{"formula": "monoclinic Li2Cr3PaN6", "sg": "C2/m, no. 12", "xc": "DFT (r2SCAN)", "total spin moment M_spin with spin–orbit coupling (SOC) [μB per formula unit]": 1.05}
{"formula": "orthorhombic Sc6PtGa2", "sg": "Immm, no. 71", "xc": "DFT (r2SCAN)", "total spin moment M_spin with spin–orbit coupling (SOC) [μB per formula unit]": 0.51}